Computed values

We ran GGA-PBEsol on titanium orthosilicate (#65) (+1.5% biaxial strain in the (001) plane, other dimensions held) and found that its theoretical bandgap is 1.07 eV. When Ba3Ti2SnO9 (#65) is calculated with GGA-PBE, the maximum first-shell bond length around oxygen is 2.109 Å. We ran GGA-PBE on Cs2NaLaF6 (#225) (remark: doubtful) and found that its lowest Γ-point phonon frequency excluding acoustic modes (imaginary reported as negative) is 13.52 1/cm. We ran GGA-PBE on HgCd4S4Se (#119) (remark: doubtful: it includes the strain energy of another functional's geometry) and found that its formation energy from the elements is -0.48 eV/atom. When Ti4NbN5 (#71) is calculated with PET-OMat-S (machine-learned potential), the mean atomic volume is 9.9 A^3/atom. When MgSnZnO3 (#156) is calculated with SevenNet-0 (machine-learned potential), the formation energy from the elements is -1.67 eV/atom. When V3Mn3Ga5 (#194) is calculated with GGA-PBE, the magnetic moment is 0.47 μ_B/atom. We ran r²SCAN on Li2CoTiO4 (#10) and found that its magnetic moment is 0.37 μ_B/atom.